Simulation summary

Crystal & Symmetry & Case & Functional & Result \\
\hline
Ta$_{5}$VPt$_{2}$ & P$\bar{4}$m2 & palladium-on-platinum substitution (Pd$_\text{Pt}$), sublattice concentration 1/8 & r2SCAN+D3(BJ)-ATM & density of states within about 0.4 eV of the Fermi level 0.841 states/eV per atom; spin polarisation near the Fermi level 11.80 %; net spin moment of the cell 3.931 μB; largest spin moment on one atom 1.255 μB \\
Ti$_{3}$Sn & Pm$\bar{3}$m & lithium-on-tin substitution (Li$_\text{Sn}$), sublattice concentration 1/8 & PBEsol & substitution energy 2.20 eV \\
BaSnS$_{3}$ & Pnma & - & r2SCAN & volume 24.9 Å³/atom \\
dithallium tritelluride (010) surface & C2/c & film thickness 9.7 Å & SG4 & ionization energy 4.46 eV \\